PBEsol predicts that LiCa2RuO6 in I4/m (uniaxial strain ε = +1.6% along [110]) has a V/N of 10.9 Å^3/atom. EAM (force field) predicts that Ta7W in Cmmm (uniaxial strain ε = -2% along [100]) has a V/N of 17.6 Å^3/atom. r2SCAN predicts that Hf5TiRh8In2 in P2/m (+2.4% biaxial strain in the (100) plane) has a V/N of 17.3 Å^3/atom. PBEsol predicts that NbVN2 in Fdd2 has a V/N of 9.6 Å^3/atom. MACE-MPA-0 (machine-learned potential) gives Pt4S in P-42_1c (remark: doubtful: it relaxed to a cell whose proportions differ from the given one's by over 8%) a V/N of 15.3 Å^3/atom. PET-OMat-S (machine-learned potential) predicts that MnZn2 in P4/mmm (remark: not the ground state) has a V/N of 17.2 Å^3/atom. PET-MAD-S 1.6 (machine-learned potential) gives RaSiCl6 in R-3 a V/N of 25.3 Å^3/atom. PBEsol gives TiRuNi3Ga3 in Amm2 a V/N of 12.6 Å^3/atom.